| Crystal | Space group | Method | E_surf [J m⁻²] |
|---|---|---|---|
| monoclinic Y₄Te₃S₂(001) surface | C2/m, No. 12 | r2SCAN | 0.53 |
| triclinic La₈Sc₇AlO₂₄(021) surface | P1̄, No. 2 | r2SCAN | 1.24 |
| Ti3P-type Nb₃Si(100) surface | P4₂/n, No. 86 | r2SCAN | 2.56 |
| hexagonal Hf₉Re₄O₃(101̄0) surface | P6₃/mmc, No. 194 | r2SCAN+rVV10 | 2.24 |